DFT results

Calculations on Ge2ZnO2BrCl [P-1] with rev-vdW-DF2 yield a mean atomic volume of 18.4 Å3/atom.
Calculations on Sb2OSSe [C2/m] with HSE06+D3 yield a mean atomic volume of 22.8 Å3/atom.
With DFT (r2SCAN), we obtain for TiWSi2C4 [P3m1] a mean atomic volume of 11.7 Å3/atom.
With DFT (PBEsol), we obtain for Al3Ti2ZrHf [Amm2] a mean atomic volume of 17.4 Å3/atom.
Calculations on Ni13V2 [P-1] with DFT (r2SCAN) yield a mean atomic volume of 10.6 Å3/atom.
Calculations on BiIrO4 [P21/c] with r2SCAN+D3(BJ) yield a mean atomic volume of 12.4 Å3/atom.
Calculations on SnCSi8 [Cm] with DFT (r2SCAN) yield a mean atomic volume of 18.9 Å3/atom.
With SevenNet-l3i5 (machine-learned potential), we obtain for Mn8Si [I4/mmm] a mean atomic volume of 11.0 Å3/atom.